Computed values

Q: What does HSE give for YMnIrGe2 in F222, orthorhombic?
A: The calculated band-gap energy is 0.00 eV.

Q: What does GGA-PBEsol give for RbKZnSn in P21/m, monoclinic (+2.4% equibiaxial strain in (001)) (remark: without LO-TO splitting)?
A: The maximum zone-center phonon frequency (no LO-TO splitting) is 233 1/cm.